Computed values

1. L10 NiFe: r2SCAN meta-GGA lowest ω_opt(Γ) (< 0 if imaginary) 211.2 cm-1
2. tetragonal Ta8Si in I4/mmm: MACE-MPA-0 (machine-learned potential) lowest ω_opt(Γ) (< 0 if imaginary) 54.19 cm-1
3. rhombohedral Pt3Pd4 in R3: GGA-PBEsol lowest ω_opt(Γ) (< 0 if imaginary) 103.6 cm-1
4. hexagonal MnAl6Ge2 in P-62m: GGA-PBEsol lowest ω_opt(Γ) (< 0 if imaginary) 96.92 cm-1
5. Ga2SSeTe in Cm: SevenNet-l3i5 (machine-learned potential) lowest ω_opt(Γ) (< 0 if imaginary) 45.81 cm-1
6. Sr2Ga2Bi in Cmmm: GGA-PBEsol lowest ω_opt(Γ) (< 0 if imaginary) 62.55 cm-1
7. orthorhombic Fe5Pt4Pd in Pmmm: EAM (force field) lowest ω_opt(Γ) (< 0 if imaginary) 38.28 cm-1
8. monoclinic SrY2Te4 in P2/m: GGA-PBEsol lowest ω_opt(Γ) (< 0 if imaginary) 46.99 cm-1
9. trigonal LaMoSbO6 in P312: CHGNet 0.3.0 (machine-learned potential) lowest ω_opt(Γ) (< 0 if imaginary) -173.8 cm-1
10. tetragonal TaFe2Al in P4/mmm: GGA-PBEsol lowest ω_opt(Γ) (< 0 if imaginary) 152.4 cm-1
11. C10H10Br4 in P21/c, at 2 GPa: rVV10 lowest ω_opt(Γ) (< 0 if imaginary) 33.99 cm-1
12. orthorhombic ordered Mg0.75Cd0.25F2 in Cmmm: GGA-PBEsol lowest ω_opt(Γ) (< 0 if imaginary) 63.88 cm-1, average high-frequency dielectric constant 2.161, orientationally averaged refractive index in the long-wavelength limit 1.470
13. orthorhombic Zr3GeP in Cmcm: r2SCAN meta-GGA lowest ω_opt(Γ) (< 0 if imaginary) 90.34 cm-1
14. trigonal V4Mo3Ru2 in P-3m1: SOGGA lowest ω_opt(Γ) (< 0 if imaginary) 147.0 cm-1
15. tetragonal ZrTi2W in P4/mmm: EAM (force field) lowest ω_opt(Γ) (< 0 if imaginary) 131.4 cm-1
16. cubic W2MoNi in Fm-3m: PET-OMat-S (machine-learned potential) lowest ω_opt(Γ) (< 0 if imaginary) 104.0 cm-1
17. orthorhombic Y3Ir3Sn in Cmcm: GGA-PBEsol lowest ω_opt(Γ) (< 0 if imaginary) 28.20 cm-1
18. monoclinic Ba2Ag2HfS5 in C2/m: PET-MAD-S 1.6 (machine-learned potential) lowest ω_opt(Γ) (< 0 if imaginary) 26.26 cm-1
19. orthorhombic Ta2O5 in Cmmm, initial structure: P2/m: GGA-PBEsol lowest ω_opt(Γ) (< 0 if imaginary) 10.15 cm-1, average high-frequency dielectric constant 5.492, orientationally averaged refractive index in the long-wavelength limit 2.344; vs observed: Ta2O5 (phase not stated): electronic permittivity = 4.84 (refractive index squared), refractive index = 2.24 (single crystal, at 514.5 nm)
20. AgCuF6 in R-3: SevenNet-l3i5 (machine-learned potential) lowest ω_opt(Γ) (< 0 if imaginary) 36.19 cm-1
21. monoclinic C7H10O5 in P21: r2SCAN+D3(BJ) lowest ω_opt(Γ) (< 0 if imaginary) 44.05 cm-1
22. C8H8Br4 in P21/c, at 1 GPa: r2SCAN+D3(BJ) lowest ω_opt(Γ) (< 0 if imaginary) 35.57 cm-1
23. LiHfIrSn in F-43m: DFT-LDA lowest ω_opt(Γ) (< 0 if imaginary) 154.4 cm-1
24. tetragonal MnFe5Co2 in I4/mmm: MEAM (force field) lowest ω_opt(Γ) (< 0 if imaginary) 64.46 cm-1